DFT results

formula & system & method & remark & ΔE$_B$(In 1s, initial state) with respect to the pristine-film In average [eV] & In 1s BE shift (initial state only, same atom, defective minus pristine) [eV] \\
\hline
amorphous In-Ga-Zn-O (In:Ga:Zn = 3:1:1) & In atom (bonded to 5 O; 3.04 Å from the defect) at interstitial H (charge +1; as a hydroxyl; nearest metals Ga at 2.6 Å, In at 2.6 Å, In at 2.6 Å, In at 3.0 Å and Zn at 3.2 Å) & r2SCAN meta-GGA & not checked against measurements; a learned potential made the glass; without the cell's charged background, about 0.2 eV higher per unit of positive charge; with the core hole its sign may differ & 0.21 & 0.03 \\
low-density non-crystalline InGaZnO$_4$ (mass density 5.53 g/cm³) & In atom (with a share of the trapped electrons; neighbours O at 2.20, 2.24, 2.26 and 2.34 Å; nearest metal Zn at 2.70 Å; 3.88 Å from the defect) at interstitial H (charge -1; as a hydroxyl; nearest metals In at 2.5 Å, In at 2.7 Å, Ga at 2.9 Å, In at 3.0 Å and Ga at 3.0 Å) & r2SCAN meta-GGA & not checked against measurements; a learned potential made the glass; it may ionize in a larger cell; metals trap two of the electrons, and in HSE06 such forms are almost never as stable as charge +1; without the cell's charged background, about 0.2 eV higher per unit of positive charge; with the core hole its sign may differ & 0.08 & 0.20 \\
amorphous In-Zn oxide (In:Zn = 5:1) & In atom (bonded to 5 O; to 6 O without the defect; 2.96 Å from the defect) at an O vacancy holding one H (charge +1; as H on metal; the missing O was bonded to 4 In; nearest metals In at 2.0 Å, In at 2.2 Å, In at 2.8 Å, In at 3.0 Å and In at 3.6 Å) & r2SCAN meta-GGA & not checked against measurements; a learned potential made the glass; without the cell's charged background, about 0.2 eV higher per unit of positive charge; with the core hole its sign may differ & 0.08 & 0.17 \\
amorphous In-Ga-Zn-O (In:Ga:Zn = 1:4:1) & In atom (bonded to 5 O; 3.10 Å from the defect) at interstitial H (charge +1; as a hydroxyl; nearest metals Ga at 2.5 Å, In at 2.7 Å, Ga at 2.8 Å, In at 3.1 Å and Ga at 3.2 Å) & r2SCAN meta-GGA & not checked against measurements; a learned potential made the glass; without the cell's charged background, about 0.2 eV higher per unit of positive charge; with the core hole its sign may differ & -0.24 & 0.02 \\
amorphous In-Ga-Zn oxide (In:Ga:Zn = 5:1:3) & In atom (bonded to 5 O and 1 H; to 5 O without the defect; 1.91 Å from the defect) at interstitial H (charge -1; as H on metal; nearest metals In at 1.9 Å, In at 1.9 Å, In at 2.5 Å, In at 2.8 Å and Zn at 3.3 Å) & r2SCAN meta-GGA & not checked against measurements; a learned potential made the glass; usually not the lowest form at this charge; without the cell's charged background, about 0.2 eV higher per unit of positive charge; with the core hole its sign may differ & -0.46 & -0.22 \\
amorphous In-Ga-Zn-O (In:Ga:Zn = 2:1:3) & In atom (bonded to 6 O; 2.74 Å from the defect) (the higher in shift of 2 such) at interstitial H (charge -1; as a hydroxyl; nearest metals Zn at 2.4 Å, Ga at 2.5 Å, In at 2.7 Å, In at 2.7 Å and In at 2.7 Å) & r2SCAN meta-GGA & not checked against measurements; a learned potential made the glass; metals trap two of the electrons, and in HSE06 such forms are almost never as stable as charge +1; includes a lasting rearrangement of the glass; without the cell's charged background, about 0.2 eV higher per unit of positive charge; with the core hole its sign may differ & 0.09 & -0.11 \\
a-In$_2$O$_3$ & In atom (bonded to 4 O; to 6 O without the defect; 3.09 Å from the defect) at an O vacancy holding two H (charge 0; as two H on metals; the missing O was bonded to 4 In; nearest metals In at 1.8 Å, In at 2.4 Å, In at 2.5 Å, In at 3.1 Å and In at 3.7 Å) & r2SCAN meta-GGA & not checked against measurements; a learned potential made the glass; with the core hole its sign may differ & 0.54 & 0.39 \\
amorphous In-Ga-Zn-O (In:Ga:Zn = 1:1:2) & In atom (bonded to 5 O and 1 H; to 5 O without the defect; 1.87 Å from the defect) at interstitial H (charge -1; as H on metal; nearest metals In at 1.8 Å, In at 1.9 Å, Zn at 2.2 Å, Zn at 2.9 Å and Zn at 3.2 Å) & r2SCAN meta-GGA & not checked against measurements; a learned potential made the glass; usually not the lowest form at this charge; includes a lasting rearrangement of the glass; without the cell's charged background, about 0.2 eV higher per unit of positive charge; with the core hole its sign may differ & 0.02 & 0.04 \\
amorphous In-Ga-Zn-O (In:Ga:Zn = 1:3:6) & In atom (with a share of the trapped electrons; neighbours O at 2.17, 2.17, 2.18 and 2.35 Å; nearest metal Zn at 2.91 Å; 5.68 Å from the defect) at interstitial H (charge -1; as a hydroxyl; nearest metals Ga at 2.3 Å, Zn at 2.4 Å, Zn at 2.7 Å, Zn at 2.8 Å and In at 3.0 Å) & r2SCAN meta-GGA & not checked against measurements; a learned potential made the glass; metals trap two of the electrons, and in HSE06 such forms are almost never as stable as charge +1; without the cell's charged background, about 0.2 eV higher per unit of positive charge; with the core hole its sign may differ & 0.08 & -0.37 \\
amorphous InGaO_x (In/Ga = 1/1) & In atom (bonded to 5 O; 3.75 Å from the defect) at an O vacancy holding one H (charge +1; as H on metal; the missing O was bonded to 4 In; nearest metals In at 2.2 Å, In at 2.3 Å, In at 2.4 Å, In at 2.5 Å and In at 3.7 Å) & r2SCAN meta-GGA & not checked against measurements; a learned potential made the glass; without the cell's charged background, about 0.2 eV higher per unit of positive charge; with the core hole its sign may differ & 0.07 & 0.22 \\
amorphous In-Ga-Zn-O (In:Ga:Zn = 2:1:1) & In atom (bonded to 5 O; to 6 O without the defect; 2.45 Å from the defect) at an O vacancy (charge +2; the missing O was bonded to 2 In and 1 Zn; nearest metals In at 2.5 Å, In at 2.5 Å, Zn at 2.6 Å, Ga at 2.7 Å and Ga at 3.4 Å) & r2SCAN meta-GGA & not checked against measurements; a learned potential made the glass; without the cell's charged background, about 0.2 eV higher per unit of positive charge; with the core hole its sign may differ & -0.03 & 0.34 \\
amorphous In-Ga-Zn-O (In:Ga:Zn = 4:1:1) & In atom (bonded to 5 O; to 6 O without the defect; 2.19 Å from the defect) at an O vacancy (charge 0; the missing O was bonded to 4 In; nearest metals In at 1.6 Å, In at 2.0 Å, In at 2.2 Å, In at 2.6 Å and Ga at 3.7 Å) & r2SCAN meta-GGA & not checked against measurements; a learned potential made the glass; it may ionize in a larger cell; with the core hole its sign may differ & 0.37 & 0.53 \\
amorphous In-Ga-Zn-O (In:Ga:Zn = 10:1:1) & In atom (bonded to 5 O and 1 H; to 5 O without the defect; 2.12 Å from the defect) at interstitial H (charge -1; as H on metal; nearest metals In at 1.8 Å, In at 2.1 Å, In at 2.8 Å, In at 2.8 Å and In at 2.8 Å) & r2SCAN meta-GGA & not checked against measurements; a learned potential made the glass; usually not the lowest form at this charge; without the cell's charged background, about 0.2 eV higher per unit of positive charge; with the core hole its sign may differ & -0.20 & -0.16 \\
amorphous In-Ga-Zn-O (In:Ga:Zn = 1:2:1) & In atom (bonded to 6 O; 3.04 Å from the defect) at interstitial H (charge -1; as a hydroxyl; nearest metals In at 2.5 Å, In at 2.6 Å, In at 2.6 Å, Ga at 2.9 Å and In at 3.0 Å) & r2SCAN meta-GGA & not checked against measurements; a learned potential made the glass; it may ionize in a larger cell; metals trap two of the electrons, and in HSE06 such forms are almost never as stable as charge +1; includes a lasting rearrangement of the glass; without the cell's charged background, about 0.2 eV higher per unit of positive charge; with the core hole its sign may differ & -0.29 & 0.17 \\
amorphous InGaO_x (In/Ga = 3/1) & In atom (bonded to 5 O; to 6 O without the defect; 3.89 Å from the defect) at an O vacancy holding one H (charge +1; as H on metal; the missing O was bonded to 3 In and 1 Ga; nearest metals In at 2.1 Å, In at 2.4 Å, In at 2.5 Å, Ga at 3.2 Å and Ga at 3.4 Å) & r2SCAN meta-GGA & not checked against measurements; a learned potential made the glass; includes a lasting rearrangement of the glass; without the cell's charged background, about 0.2 eV higher per unit of positive charge; with the core hole its sign may differ & -0.29 & -0.09 \\
amorphous In-Ga-Zn-O (In:Ga:Zn = 1:3:2) & In atom (bonded to 5 O; 2.71 Å from the defect) at an O vacancy holding one H (charge +1; as H on metal; the missing O was bonded to 1 In and 2 Ga; nearest metals Ga at 1.9 Å, Ga at 1.9 Å, In at 2.7 Å, Zn at 3.4 Å and In at 3.5 Å) & r2SCAN meta-GGA & not checked against measurements; a learned potential made the glass; without the cell's charged background, about 0.2 eV higher per unit of positive charge; with the core hole its sign may differ & 0.59 & 0.29 \\